DFT results

crystal & space group & case & method & remark & result \\
\hline
triclinic Ni4Co5Rh & P1, #1 & Ni-site Pd (site 2 of 4), 1 in every 12 substituted & HSE06 & doubtful: the cell isn't fully relaxed & density of states within about 0.4 eV of the Fermi energy 0.274 states/eV per atom; electron spin polarization in an energy window around EF -20.80 %; cell spin magnetic moment 44.59 Bohr magnetons; maximum local spin moment 2.348 Bohr magnetons \\
rhombohedral SnInNi3S2 & R-3m, #166 & neutral In vacancy defect, 28-atom cell, chemical potentials of the pure elements & LDA & doubtful: it includes the strain energy of another functional's geometry & energy of formation 1.97 eV \\
(110)-oriented cubic RaF2 surface & Fm-3m, #225 & film thickness 9.0 Å & r²SCAN+SOC & - & valence band maximum below the vacuum level 6.49 eV \\
trigonal Ti2CN & P3m1, #156 & neutral Ti vacancy defect (site 5 of 6), 48 atoms per supercell & HSE06 & - & density of states within about 0.4 eV of the Fermi energy 0.172 states/eV per atom \\
Mn2Ge & - & (10-10) slab, ~14 Å thick, outermost Mn replaced by Fe & PBEsol & - & net magnetic moment μ 1.47 μ_B/atom \\
(10-11)-oriented trigonal CoIr surface & P-3m1, #164 & film thickness 6.6 Å & PBEsol & - & electron work function 4.78 eV \\
(010)-oriented monoclinic ordered CdS0.2Te0.8 surface & Cm, #8 & film thickness 4.5 Å & PBEsol & - & valence band maximum below the vacuum level 5.48 eV \\
(001)-oriented orthorhombic ZnZr2C surface & Cmcm, #63 & film thickness 6.8 Å & BEEF-vdW & - & electron work function 3.99 eV \\
Ti4W & P21/m & (001) surface, 6.9 Å film & PBEsol & - & surface energy per unit area 2.06 J/m² \\
tetragonal ordered Mg0.5Zn0.5Te & I-42d, #122 & - & r²SCAN+rVV10 & - & V/N 30.7 Å³/atom \\
tetragonal ordered Hf0.2Zr0.4Ti0.4N & I4mm, #107 & - & SevenNet-l3i5 (machine-learned potential) & - & V/N 11.2 Å³/atom \\
TlCrVI6 & P312 & (11-20) surface, 3.5 Å film & HISS & doubtful: a label or description may not fit the structure that was computed & electron affinity 3.89 eV \\
NaLiBe2P2 & P-3m1 & (11-20) surface, 7.3 Å film & LDA & doubtful: it includes the strain energy of another functional's geometry & surface energy per unit area 0.86 J/m² \\
rhombohedral VCr3InTe8 & R3m, #160 & neutral Te vacancy defect (next to 2 Cr, 1 In and 1 V), 26-atom cell, chemical potentials of the pure elements & r2SCAN & - & energy of formation 1.72 eV \\
IrCoGe2 & P4/mmm & (110) surface, 4.1 Å film & r2SCAN & - & density of states within about 0.2 eV of the Fermi energy 0.545 states/eV per atom; electron spin polarization in an energy window around EF -28.91 %; maximum local spin moment 1.595 Bohr magnetons \\
(100)-oriented tetragonal Al3PdCe surface & - & film thickness 10.6 Å & r2SCAN & - & avg. NN distance rNN 2.605 Å; separation of the film's two opposite outermost atomic planes 8.774 Å; shortest interatomic contact 2.403 Å \\